revTPSS run on ordered YGa2Sc0.5Al0.5N4 (P3m1) (remark: doubtful: it includes the strain energy of another functional's geometry) finished: ΔEf = -0.8 eV per atom
LDA run on ordered Al0.5In0.5P0.5As0.25Sb0.25 (Pm) (remark: doubtful: it includes the strain energy of another functional's geometry) finished: ΔEf = -0.3 eV per atom
PBE run on praseodymium titanium oxide (PrTiO3) (R-3c) finished: ΔEf = -3.2 eV per atom
MACE-MPA-0+D3(BJ) (machine-learned potential) run on rubidium zinc nickel chloride (Rb2ZnNiCl6) (P-3m1) finished: ΔEf = -1.5 eV per atom
rVV10 run on hafnium niobium nitride (Hf3NbN4) (C2/m) (remark: doubtful: it includes the strain energy of another functional's geometry) finished: ΔEf = -1.6 eV per atom
optB88-vdW run on PtS4Se2Sn2 (C2/m), atomically thin sheet, 1 layer (remark: doubtful: it includes the strain energy of another functional's geometry) finished: ΔEf = -0.3 eV per atom
PBE run on D0a Ni3Ta finished: ΔEf = -0.4 eV per atom
PBEsol run on ordered Sn0.5Ge0.5STe0.25Se0.75, atomically thin sheet (remark: doubtful: it includes the strain energy of another functional's geometry) finished: ΔEf = -0.2 eV per atom